Simulation summary

Task: estimate the PBEsol result for the neutral As_{i} defect in As2 Ga1 In2 Sb1 in #156 (36-atom cell, from the pure elements) (remark: doubtful: it includes the strain energy of another functional's geometry).
Answer: ΔEf 2.4 eV

Task: estimate the PBE result for a neutral W vacancy in WMoP2Cl2 in P3m1 (24-atom cell, from the pure elements) (remark: doubtful: it includes the strain energy of another functional's geometry).
Answer: ΔEf 1.8 eV

Task: estimate the r²SCAN result for the neutral Si_{Ge} defect (site 3 of 4) in Ge1 Si1 in #6 (32-atom cell, Ge-rich) (remark: doubtful: it includes the strain energy of another functional's geometry).
Answer: ΔEf 0.0 eV

Q: What does PBE+D3(BJ) give for a neutral Te vacancy (site 4 of 5) in BiSb3SeTe5 in Cm (30-atom cell, from the pure elements)?
A: The ΔEf is 1.8 eV.

Q: What does r²SCAN give for the neutral V_{Nb} defect in Hf1 Nb1 S4 in #164 (24-atom cell, from the pure elements) (remark: doubtful: it includes the strain energy of another functional's geometry)?
A: The ΔEf is 4.9 eV.

Q: What does PBE give for the neutral Tl_{Ga} defect in Ga1 O4 Tl1 Zn1 in #160 (28-atom cell, from the pure elements)?
A: The ΔEf is 3.6 eV.

Task: estimate the PBE+D3(BJ) result for the neutral Be_{Ge} defect in Be2 Ge1 Li2 S1 in #99 (24-atom cell, from the pure elements) (remark: doubtful: it includes the strain energy of another functional's geometry).
Answer: ΔEf 2.3 eV

Q: What does PET-OMat-S (machine-learned potential) give for the neutral V_{In} defect (site 2 of 5) in Ga1 In5 N6 in #156 (36-atom cell, from the pure elements)?
A: The ΔEf is 5.9 eV.

Task: estimate the PBEsol result for a neutral Br-on-Cl antisite (site 2 of 2) in a sheet of Zr4N4Cl3Br (36-atom cell, from the pure elements).
Answer: ΔEf 0.4 eV

Task: estimate the MACE-MPA-0 (machine-learned potential) result for a neutral Ta vacancy in TaW in Cmmm (32-atom cell, W-rich).
Answer: ΔEf 3.6 eV

Task: estimate the PBEsol result for a neutral Sb-on-As antisite (site 1 of 2) in Mg6As2BiSb in C2 (30-atom cell, from the pure elements) (remark: doubtful: it includes the strain energy of another functional's geometry).
Answer: ΔEf 0.8 eV

Task: estimate the PET-OMAD-S (machine-learned potential) result for the neutral V_{Nb} defect (next to 1 C and 5 N) in C1 N4 Nb5 in #87 (30-atom cell, from the pure elements).
Answer: ΔEf 1.4 eV